First-principles data

At the Boltzmann equation in r²SCAN+U level, orthorhombic V₆Ir₅AlO₂₄ (Imm2) (temperature: 300, grain: 50) shows a mean fractional linewidth ⟨Γ/ω⟩ at T = 300 K from the r2SCAN+U phonon Boltzmann equation of 0.85 %.
According to Boltzmann equation in r²SCAN+U, tenorite (cupric oxide) (temperature: 300) has a mean fractional linewidth ⟨Γ/ω⟩ at T = 300 K from the r2SCAN+U phonon Boltzmann equation of 0.77 % and a relative contribution of phonon coherences to the lattice thermal conductivity at 300 K (BTE, r2SCAN+U) of 0.37 %.
According to Boltzmann equation in r²SCAN+U, Mg4VO5 (P-3m1) (temperature: 300) has a mean fractional linewidth ⟨Γ/ω⟩ at T = 300 K from the r2SCAN+U phonon Boltzmann equation of 0.70 %.
According to Boltzmann equation in r²SCAN+U, orthorhombic WRhO₄ (Cmmm) (temperature: 300) has a mean fractional linewidth ⟨Γ/ω⟩ at T = 300 K from the r2SCAN+U phonon Boltzmann equation of 0.81 % and a relative contribution of phonon coherences to the lattice thermal conductivity at 300 K (BTE, r2SCAN+U) of 0.38 %.
According to Boltzmann equation in r²SCAN+U, calcite-type iron borate (R3̄c) (temperature: 300, grain: 20) has a mean fractional linewidth ⟨Γ/ω⟩ at T = 300 K from the r2SCAN+U phonon Boltzmann equation of 1.02 % and a relative contribution of phonon coherences to the lattice thermal conductivity at 300 K (BTE, r2SCAN+U) of 1.86 %.
According to Boltzmann equation in r²SCAN+U, trigonal Mo₂WO₆ (P3̄1m) (temperature: 300) has a mean fractional linewidth ⟨Γ/ω⟩ at T = 300 K from the r2SCAN+U phonon Boltzmann equation of 0.95 % and a relative contribution of phonon coherences to the lattice thermal conductivity at 300 K (BTE, r2SCAN+U) of 0.91 %.
At the Boltzmann equation in r²SCAN+U level, CdMnFe4O8 (F-43m) (temperature: 300, grain: 50) shows a mean fractional linewidth ⟨Γ/ω⟩ at T = 300 K from the r2SCAN+U phonon Boltzmann equation of 2.25 % and a relative contribution of phonon coherences to the lattice thermal conductivity at 300 K (BTE, r2SCAN+U) of 5.22 %.
According to Boltzmann equation in r²SCAN+U+rVV10, triclinic CuTeCl₅ (P1̄) has a mean fractional linewidth ⟨Γ/ω⟩ at T = 300 K from the r2SCAN+U phonon Boltzmann equation of 8.40 %.
At the Boltzmann equation in r²SCAN+U level, Mg3MnO4 (R-3m) (temperature: 300) shows a mean fractional linewidth ⟨Γ/ω⟩ at T = 300 K from the r2SCAN+U phonon Boltzmann equation of 1.36 % and a relative contribution of phonon coherences to the lattice thermal conductivity at 300 K (BTE, r2SCAN+U) of 3.07 %.
According to Boltzmann equation in r²SCAN+U+rVV10, inverse spinel nickel aluminate (Imma) (temperature: 300) has a mean fractional linewidth ⟨Γ/ω⟩ at T = 300 K from the r2SCAN+U phonon Boltzmann equation of 0.59 % and a relative contribution of phonon coherences to the lattice thermal conductivity at 300 K (BTE, r2SCAN+U) of 1.20 %.
According to Boltzmann equation in r²SCAN+U, tetragonal NiMg₁₅O₁₆ (P4/mmm) has a mean fractional linewidth ⟨Γ/ω⟩ at T = 300 K from the r2SCAN+U phonon Boltzmann equation of 0.75 %.
At the Boltzmann equation in r²SCAN+U level, rhombohedral CuCmO₂ (R3̄m) (temperature: 300, grain: 50) shows a mean fractional linewidth ⟨Γ/ω⟩ at T = 300 K from the r2SCAN+U phonon Boltzmann equation of 3.84 % and a relative contribution of phonon coherences to the lattice thermal conductivity at 300 K (BTE, r2SCAN+U) of 3.03 %.
At the Boltzmann equation in r²SCAN+U level, orthorhombic MnZn₃O₄ (Pmn2₁) (temperature: 300) shows a mean fractional linewidth ⟨Γ/ω⟩ at T = 300 K from the r2SCAN+U phonon Boltzmann equation of 0.89 % and a relative contribution of phonon coherences to the lattice thermal conductivity at 300 K (BTE, r2SCAN+U) of 1.60 %.
According to Boltzmann equation in r²SCAN+U, orthorhombic Fe₂F₇ (Imma) (temperature: 300) has a mean fractional linewidth ⟨Γ/ω⟩ at T = 300 K from the r2SCAN+U phonon Boltzmann equation of 3.98 % and a relative contribution of phonon coherences to the lattice thermal conductivity at 300 K (BTE, r2SCAN+U) of 25.99 %.
At the Boltzmann equation in r²SCAN+U level, FeF4 (R-3c) (temperature: 300) shows a mean fractional linewidth ⟨Γ/ω⟩ at T = 300 K from the r2SCAN+U phonon Boltzmann equation of 4.49 % and a relative contribution of phonon coherences to the lattice thermal conductivity at 300 K (BTE, r2SCAN+U) of 25.32 %.
According to Boltzmann equation in r²SCAN+U, monoclinic NiNa₆O₄ (Cc) (temperature: 300) has a mean fractional linewidth ⟨Γ/ω⟩ at T = 300 K from the r2SCAN+U phonon Boltzmann equation of 13.2 %.
At the Boltzmann equation in r²SCAN+U level, tetragonal MoZn₃O₄ (P4̄m2) (temperature: 300) shows a mean fractional linewidth ⟨Γ/ω⟩ at T = 300 K from the r2SCAN+U phonon Boltzmann equation of 0.88 % and a relative contribution of phonon coherences to the lattice thermal conductivity at 300 K (BTE, r2SCAN+U) of 2.39 %.
At the Boltzmann equation in r²SCAN+U level, rhombohedral NiRuB₂O₆ (R3̄) (temperature: 300) shows a mean fractional linewidth ⟨Γ/ω⟩ at T = 300 K from the r2SCAN+U phonon Boltzmann equation of 0.94 % and a relative contribution of phonon coherences to the lattice thermal conductivity at 300 K (BTE, r2SCAN+U) of 1.63 %.
According to Boltzmann equation in r²SCAN+U, rhombohedral AuFeO₂ (R3̄m) (temperature: 300, grain: 50) has a mean fractional linewidth ⟨Γ/ω⟩ at T = 300 K from the r2SCAN+U phonon Boltzmann equation of 1.57 % and a relative contribution of phonon coherences to the lattice thermal conductivity at 300 K (BTE, r2SCAN+U) of 0.58 %.
According to Boltzmann equation in r²SCAN+U, K9NaNi5O10 (I4) (temperature: 300) has a mean fractional linewidth ⟨Γ/ω⟩ at T = 300 K from the r2SCAN+U phonon Boltzmann equation of 9.03 %.
At the Boltzmann equation in r²SCAN+U level, Cu4O3 (I41/amd) (temperature: 300, grain: 50) shows a mean fractional linewidth ⟨Γ/ω⟩ at T = 300 K from the r2SCAN+U phonon Boltzmann equation of 1.04 % and a relative contribution of phonon coherences to the lattice thermal conductivity at 300 K (BTE, r2SCAN+U) of 2.81 %.
At the Boltzmann equation in r²SCAN+U level, rhombohedral MnMg₄O₅ (R3̄m) (temperature: 300, grain: 20) shows a mean fractional linewidth ⟨Γ/ω⟩ at T = 300 K from the r2SCAN+U phonon Boltzmann equation of 1.22 % and a relative contribution of phonon coherences to the lattice thermal conductivity at 300 K (BTE, r2SCAN+U) of 3.44 %.
According to Boltzmann equation in r²SCAN+U, Mn2SiO4 (Fd-3m) (temperature: 300) has a mean fractional linewidth ⟨Γ/ω⟩ at T = 300 K from the r2SCAN+U phonon Boltzmann equation of 2.28 % and a relative contribution of phonon coherences to the lattice thermal conductivity at 300 K (BTE, r2SCAN+U) of 7.39 %.
According to Boltzmann equation in r²SCAN+U, orthorhombic VMnSiO₄ (Imma) (temperature: 300) has a mean fractional linewidth ⟨Γ/ω⟩ at T = 300 K from the r2SCAN+U phonon Boltzmann equation of 1.20 % and a relative contribution of phonon coherences to the lattice thermal conductivity at 300 K (BTE, r2SCAN+U) of 3.00 %.